Cr₂HfO₅ (space group #15); r2SCAN meta-GGA; magnetization M: 0.75 μ_B/atom
SnSi₃O₈ (space group #12), ε_[010] = -1%, uniaxial; HSE06@PBE; calculated bandgap: 5.15 eV
Nb₄Te₃ (space group #166), at the lattice parameters of Bi₄Te₃; r2SCAN+rVV10; mean NN distance: 2.774 Å; mean radius of the first coordination shell around the niobium site: 2.788 Å
SrCaCo2O4 (space group I4/mmm), +0.75% biaxial strain in the (110) plane; DFT (PBE); volume per atom: 12.7 Å^3/atom
Sn₂C₃Si₃ (space group #156); RPBE (remark: doubtful); electronic density of states near the Fermi level (within about 0.2 eV): 0.063 states/eV per atom
copper; DFT (PBE); electronic density of states near the Fermi level (within about 0.2 eV): 0.306 states/eV per atom; mean carrier speed at the Fermi energy: 10.77 10⁵ m/s
HfNbN₂ (space group #164); LAK (remark: doubtful: it includes the strain energy of another functional's geometry); ΔEf: -1.49 eV atom⁻¹
MgCd₂SSe₂ (space group #44); GLLB-SC; average electron effective mass: 0.18 m_e
MnNiCl₄ (space group #65), shear strain of +0.75% between the [001] and [010] directions; HSE06 hybrid DFT; magnetization M: 0.50 μ_B/atom
W2MoO9 (space group Cmmm), -1% biaxial strain in the (001) plane; DFT (PBE); energy difference ΔE with respect to the unstrained lattice: 4.670 meV atom⁻¹; average in-plane normal stress (+ tensile, − compressive): -4.570 GPa
PdCuAuSn (space group #25), -3.6% (100) biaxial strain; r2SCAN+rVV10; electronic density of states near the Fermi level (within about 0.2 eV): 0.325 states/eV per atom
MnFe2Ni5 (space group C222), +3% biaxial strain in the (001) plane; DFT (PBEsol); lattice parameter a: 5.070 Å; b: 7.337 Å; cell parameter along the c axis: 4.868 Å; density ρ: 8.437 g/cm3; mean NN distance: 2.418 Å; minimum distance from Mn to its nearest neighbors: 2.434 Å